{"formula": "rutile (titanium dioxide)", "case": "Rh substitutional on Ti, charge +2, spin 3/2, about C2 symmetry, nucleus: Ti with 6 O at 1.80 to 2.19 Å, 3.07 Å from the atom with the most spin, mean of 2 alike", "xc": "PBEsol on HSE06 geometries", "remark": "hardly checked against measurements for such a metal; the ground state is unsure", "⁴⁷Ti isotropic hyperfine coupling constant [MHz]": -2.14, "dipolar hyperfine constant T for ⁴⁷Ti (A∥ = a_iso + 2T) [MHz]": -0.64}